Simulation summary

formula, case, functional, remark, electron affinity [eV]
SnGeBi4Te8, "isolated sheet, uniaxial strain εyy = -1%, y in-plane and ⊥ shortest lattice vector", optB86b-vdW, doubtful, 4.92
Bi3SbSe6, "isolated sheet, uniaxial strain εyy = +1%, y in-plane and ⊥ shortest lattice vector", GGA-PBEsol, -, 5.15
CrPS4, isolated sheet, rSCAN, -, 4.89
Sn4S2SeTe, sheet, GGA-PBE, doubtful, 3.28